Calculated properties

crystal  space group  functional  remark  energy difference ΔE with respect to the Pnma phase [meV per atom]
K2NiF4-type dicalcium silicate  -  SevenNet-0 (machine-learned potential)  -  188.5
NiGe  F-43m  r2SCAN  doubtful: it includes the strain energy of another functional's geometry  605.5
cubic SrZrO3  Pm-3m  LAK  doubtful: it includes the strain energy of another functional's geometry  48.45
PtSi  Fm-3m  PBE  doubtful: it includes the strain energy of another functional's geometry  340.4
HAlO2  Pnnm  PBEsol+D3(BJ)  -  14.39
rock-salt germanium monosulfide  -  rev-vdW-DF2  -  42.80
CaF$_2$ (calcium fluoride)  P4/mmm  PBE+D3(BJ)  -  237.8
FeB (iron monoboride)  Cmcm  PET-OMat-S (machine-learned potential)  -  -8.65
ZrSi (zirconium monosilicide)  Cmmm  r2SCAN  doubtful: it includes the strain energy of another functional's geometry  413.9
rutile TiO2  P42/mnm  r2SCAN  -  -52.84
Ni2In-type CaH2  P63/mmc  PBE+D3(BJ)  doubtful: it includes the strain energy of another functional's geometry  44.33
PdGe  F-43m  PET-OMat-S (machine-learned potential)  -  427.9